First-principles data

Calculations on orthorhombic GaPd2Ca2 [Fdd2] with GAM (remark: doubtful: it includes the strain energy of another functional's geometry) yield a ΔE_f of -0.49 eV atom⁻¹. With PBEsol, we obtain for orthorhombic MoVGe4 [Cmme] (2/2 SL) a ΔE_f of -0.24 eV atom⁻¹. Calculations on ZrTaV2GeSi [Pm] (2 + 2 superlattice) with r2SCAN yield a ΔE_f of -0.66 eV atom⁻¹. With r2SCAN, we obtain for orthorhombic ZrHf2N [Cmmm] a ΔE_f of -1.05 eV atom⁻¹.